Simulation summary

compound	symmetry	theory	result
Ba2SrSeO6	Fm-3m	r2SCAN	Ba 5p PDOS per atom integrated over occupied states 5.9; DOS-weighted average of E − E_VBM over occupied Ba 5p states -10.99 eV; Se 4p PDOS per atom integrated over occupied states 1.3; DOS-weighted average of E − E_VBM over occupied Se 4p states -5.67 eV; O 2p PDOS per atom integrated over occupied states 5.1; DOS-weighted average of E − E_VBM over occupied O 2p states -1.96 eV
NiRuSb6	C2/m	r2SCAN	Ni 3d PDOS per atom integrated over occupied states 8.9; E_F-referenced center of mass of the occupied Ni 3d partial DOS -2.46 eV; Ru 4d PDOS per atom integrated over occupied states 7.6; E_F-referenced center of mass of the occupied Ru 4d partial DOS -2.15 eV; Sb 5s PDOS per atom integrated over occupied states 1.7; E_F-referenced center of mass of the occupied Sb 5s partial DOS -9.28 eV
Y2Pt5Cu2Au	P4/mbm	r2SCAN	Y 4d PDOS per atom integrated over occupied states 2.1; E_F-referenced center of mass of the occupied Y 4d partial DOS -3.47 eV; Pt 5d PDOS per atom integrated over occupied states 9.1; E_F-referenced center of mass of the occupied Pt 5d partial DOS -3.21 eV; Cu 3d PDOS per atom integrated over occupied states 9.7; E_F-referenced center of mass of the occupied Cu 3d partial DOS -3.24 eV
CsK2VSe4	I-42m	r2SCAN+rVV10	Cs 5p PDOS per atom integrated over occupied states 6.0; DOS-weighted average of E − E_VBM over occupied Cs 5p states -7.90 eV; K 3p PDOS per atom integrated over occupied states 6.0; DOS-weighted average of E − E_VBM over occupied K 3p states -13.35 eV; V 3d PDOS per atom integrated over occupied states 3.7; DOS-weighted average of E − E_VBM over occupied V 3d states -1.87 eV
Pd3GeAs	Pmc2_1	r2SCAN	As 4s PDOS per atom integrated over occupied states 1.7; E_F-referenced center of mass of the occupied As 4s partial DOS -11.32 eV; As 4p PDOS per atom integrated over occupied states 3.4; E_F-referenced center of mass of the occupied As 4p partial DOS -3.74 eV
SmCrO4	I4_122	r2SCAN+U	Sm 5d PDOS per atom integrated over occupied states 1.1; DOS-weighted average of E − E_VBM over occupied Sm 5d states -4.62 eV; Cr 3d PDOS per atom integrated over occupied states 3.9; DOS-weighted average of E − E_VBM over occupied Cr 3d states -4.98 eV; O 2p PDOS per atom integrated over occupied states 4.8; DOS-weighted average of E − E_VBM over occupied O 2p states -4.04 eV
Mn2CoAl3	P4/mmm	r2SCAN	Mn 3d PDOS per atom integrated over occupied states 5.8; E_F-referenced center of mass of the occupied Mn 3d partial DOS -2.34 eV; Co 3d PDOS per atom integrated over occupied states 8.1; E_F-referenced center of mass of the occupied Co 3d partial DOS -1.90 eV; Al 3p PDOS per atom integrated over occupied states 2.4; E_F-referenced center of mass of the occupied Al 3p partial DOS -3.94 eV
Pd2Au5In4	P2/m	r2SCAN	Pd 4d PDOS per atom integrated over occupied states 9.4; E_F-referenced center of mass of the occupied Pd 4d partial DOS -3.28 eV; Au 5d PDOS per atom integrated over occupied states 9.7; E_F-referenced center of mass of the occupied Au 5d partial DOS -4.62 eV; In 5s PDOS per atom integrated over occupied states 1.1; E_F-referenced center of mass of the occupied In 5s partial DOS -6.44 eV
C18H30N4S2	P-1	r2SCAN+rVV10	S 3p PDOS per atom integrated over occupied states 3.9; DOS-weighted average of E − E_VBM over occupied S 3p states -3.44 eV
Pt2Au	I4/mmm	r2SCAN	Pt 5d PDOS per atom integrated over occupied states 9.0; E_F-referenced center of mass of the occupied Pt 5d partial DOS -2.96 eV; Au 5d PDOS per atom integrated over occupied states 9.7; E_F-referenced center of mass of the occupied Au 5d partial DOS -4.23 eV
CsMn3O6	C2/m	r2SCAN+U	Cs 5p PDOS per atom integrated over occupied states 6.0; DOS-weighted average of E − E_VBM over occupied Cs 5p states -7.99 eV; Mn 3d PDOS per atom integrated over occupied states 4.8; DOS-weighted average of E − E_VBM over occupied Mn 3d states -4.66 eV; O 2p PDOS per atom integrated over occupied states 5.0; DOS-weighted average of E − E_VBM over occupied O 2p states -3.98 eV
K2HgIn2I6	P-1	r2SCAN+rVV10	In 5p PDOS per atom integrated over occupied states 1.7; I 5p PDOS per atom integrated over occupied states 5.4; DOS-weighted average of E − E_VBM over occupied I 5p states -1.83 eV